intermetallic CuAu$_5$ (Cmmm); r2SCAN meta-GGA; mean Bader charge (Cu) 0.44 e; mean Bader charge (Au) -0.09 e
calcium chromium niobium nitride CaCrNb$_2$N$_4$ (Cmcm); r2SCAN meta-GGA; mean Bader charge (Ca) 1.47 e; mean Bader charge (Cr) 1.29 e; mean Bader charge (Nb) 1.96 e; mean Bader charge (N) -1.67 e
lanthanum nickel rhodium arsenide La$_3$Ni$_2$Rh$_2$As$_4$ (P$\bar{3}$m1); r2SCAN meta-GGA; mean Bader charge (La) 1.55 e; mean Bader charge (Ni) -0.40 e; mean Bader charge (Rh) -0.31 e; mean Bader charge (As) -0.81 e
C$_{22}$H$_{24}$O$_{16}$Pr$_2$ (P$\bar{1}$); r2SCAN+rVV10; mean Bader charge (Pr) 2.36 e; mean Bader charge (H) 0.25 e; mean Bader charge (C) 0.45 e; mean Bader charge (O) -1.29 e
Mn2As (Pm); r2SCAN meta-GGA; mean Bader charge (Mn) 0.66 e; mean Bader charge (As) -1.31 e
thallium tungsten chloride Tl$_3$W$_2$Cl$_9$ (P6$_3$/mmc); r2SCAN+U+rVV10; mean Bader charge (Tl) 0.79 e; mean Bader charge (W) 1.74 e; mean Bader charge (Cl) -0.65 e
C$_5$H$_6$Br$_2$S$_5$ (P$\bar{1}$); r2SCAN+rVV10; mean Bader charge (C) -0.32 e; mean Bader charge (H) 0.08 e; mean Bader charge (S) 0.36 e; mean Bader charge (Br) -0.34 e
Na2CdGeS4 (I-4); r2SCAN+rVV10; mean Bader charge (Na) 0.87 e; mean Bader charge (Cd) 0.93 e; mean Bader charge (Ge) 1.47 e; mean Bader charge (S) -1.03 e
SrCaCo(PO4)2 (P-1); r2SCAN+U; mean Bader charge (Sr) 1.71 e; mean Bader charge (Ca) 1.63 e; mean Bader charge (Co) 1.45 e; mean Bader charge (P) 3.87 e; mean Bader charge (O) -1.56 e
B2 Dy1 Fe2 (I4/mmm, No. 139); r2SCAN meta-GGA; mean Bader charge (Dy) 1.64 e; mean Bader charge (Fe) 0.15 e; mean Bader charge (B) -0.97 e
intermetallic Ba$_2$Zn$_4$Sn$_3$Bi (P$\bar{4}$m2); r2SCAN meta-GGA; mean Bader charge (Ba) 1.27 e; mean Bader charge (Zn) -0.07 e; mean Bader charge (Sn) -0.59 e; mean Bader charge (Bi) -0.48 e
barium tantalum niobium oxide Ba$_2$TaNb$_4$O$_9$ (P4/mmm); r2SCAN meta-GGA; mean Bader charge (Ba) 1.59 e; mean Bader charge (Ta) 2.81 e; mean Bader charge (Nb) 1.51 e; mean Bader charge (O) -1.34 e
Ag4BeCl6 (Cc); r2SCAN+rVV10; mean Bader charge (Ag) 0.58 e; mean Bader charge (Be) 1.72 e; mean Bader charge (Cl) -0.67 e
VAu8 (I4/mmm); r2SCAN meta-GGA; mean Bader charge (V) 1.28 e; mean Bader charge (Au) -0.16 e
calcium niobium nitride Ca$_2$NbN$_3$ (Cmce); r2SCAN meta-GGA; mean Bader charge (Ca) 1.50 e; mean Bader charge (Nb) 2.20 e; mean Bader charge (N) -1.73 e
Sr5Br8Cl2 (P4/n); r2SCAN+rVV10; mean Bader charge (Sr) 1.61 e; mean Bader charge (Br) -0.80 e; mean Bader charge (Cl) -0.83 e
thallium iron fluoride Tl$_3$FeF$_6$ (P2$_1$/c); r2SCAN+U; mean Bader charge (Tl) 0.88 e; mean Bader charge (Fe) 2.12 e; mean Bader charge (F) -0.79 e
URbO$_3$Br (P2$_1$/m); r2SCAN meta-GGA; mean Bader charge (Rb) 0.89 e; mean Bader charge (U) 2.96 e; mean Bader charge (O) -1.05 e; mean Bader charge (Br) -0.69 e
intermetallic YCu$_2$GaAl (P4/nmm); r2SCAN meta-GGA; mean Bader charge (Y) 1.72 e; mean Bader charge (Cu) -1.26 e; mean Bader charge (Ga) -0.38 e; mean Bader charge (Al) 1.18 e
intermetallic BaRh$_2$Al$_5$ (Immm); r2SCAN meta-GGA; mean Bader charge (Ba) 1.19 e; mean Bader charge (Rh) -3.94 e; mean Bader charge (Al) 1.34 e
Sr2Ge (Fm-3m); r2SCAN meta-GGA; mean Bader charge (Sr) 1.30 e; mean Bader charge (Ge) -2.59 e
lanthanum tin chloride La$_5$Sn$_3$Cl (P6$_3$/mcm); r2SCAN meta-GGA; mean Bader charge (La) 1.30 e; mean Bader charge (Sn) -1.88 e; mean Bader charge (Cl) -0.89 e
Y2MnGe4O12 (Cmme); r2SCAN+U; mean Bader charge (Y) 2.31 e; mean Bader charge (Mn) 1.58 e; mean Bader charge (Ge) 2.48 e; mean Bader charge (O) -1.34 e
rubidium strontium magnesium fluoride Rb$_3$SrMg$_2$F$_9$ (P$\bar{3}$m1); r2SCAN meta-GGA; mean Bader charge (Rb) 0.90 e; mean Bader charge (Sr) 1.69 e; mean Bader charge (Mg) 1.79 e; mean Bader charge (F) -0.89 e
barium gallium uranium oxide Ba$_2$GaUO$_6$ (Fm$\bar{3}$m); r2SCAN+U; mean Bader charge (Ba) 1.58 e; mean Bader charge (Ga) 1.99 e; mean Bader charge (U) 2.73 e; mean Bader charge (O) -1.31 e
WRh2Ir (Cmcm); r2SCAN meta-GGA; mean Bader charge (W) 1.21 e; mean Bader charge (Rh) -0.29 e; mean Bader charge (Ir) -0.62 e
ScMn2Al10 (Cmcm); r2SCAN meta-GGA; mean Bader charge (Sc) 1.51 e; mean Bader charge (Mn) -2.57 e; mean Bader charge (Al) 0.36 e
C$_3$H$_3$CuN$_2$ (P2$_1$/c); r2SCAN+rVV10; mean Bader charge (Cu) 0.78 e; mean Bader charge (C) 0.57 e; mean Bader charge (N) -1.43 e; mean Bader charge (H) 0.12 e
europium tin bromide EuSn$_2$Br$_6$ (R$\bar{3}$m); r2SCAN+rVV10; mean Bader charge (Eu) 1.53 e; mean Bader charge (Sn) 1.19 e; mean Bader charge (Br) -0.65 e
intermetallic Mg$_4$NiGa (I4/mcm); r2SCAN meta-GGA; mean Bader charge (Mg) 1.33 e; mean Bader charge (Ni) -3.09 e; mean Bader charge (Ga) -2.22 e
intermetallic Pt$_2$Ga$_2$Bi (I4/mmm); r2SCAN meta-GGA; mean Bader charge (Pt) -1.05 e; mean Bader charge (Ga) 0.75 e; mean Bader charge (Bi) 0.60 e
SrAg10Zn2 (Fmmm); r2SCAN meta-GGA; mean Bader charge (Sr) 1.43 e; mean Bader charge (Ag) -0.18 e; mean Bader charge (Zn) 0.18 e